When an ordered monolayer of the phosphonic acid C7H9O3P (R-PO(OH)2 → RPO3H* + ½ H2, R = benzyl) on pristine Ni(111) (3.21 molecules per nm², 1 per cell) is calculated with r²SCAN+rVV10 on rev-vdW-DF2 geometries (remark: not checked against measurements; uncertain by about 0.2 μB), the adsorption-induced change in the spin magnetic moment of the ferromagnetic slab is 0.3 μB per molecule.